Q: What does the study of adsorption in HSE06 (starting from r2SCAN's structures) give for the (100) facet of orthorhombic Cr₂Mo₃O₁₂ (#60) (slab: large)?
A: The fluorine adsorption energy calculated with the HSE06 hybrid functional is 1.31 eV.